{"compound": "gas-phase dissociation nPrCOOH⁺ (rearranged) → CH3CH2CH2CO2 + H⁺", "system": "parent molecule: butyric acid", "method": "ωB97M-V//ωB97X-D3(BJ)", "remark": "not checked against measurements", "dissociation energy D_0 [eV]": 8.82}